First-principles data

We ran HSE06 on r2SCAN geometries on a Ga atom (bonded to 5 O; 2.91 Å from the defect) at interstitial H (charge +1; as a hydroxyl; nearest metals Zn at 2.4 Å, Zn at 2.5 Å, In at 2.6 Å, Ga at 2.9 Å and In at 3.0 Å) in a-InGaZnO4 obtained at a quenching rate of 3 K ps⁻¹ (remark: such values missed their lab check; a learned potential made the glass; includes a lasting rearrangement of the glass) and found that its gallium-71 quadrupolar coupling C_Q is -22.4 MHz.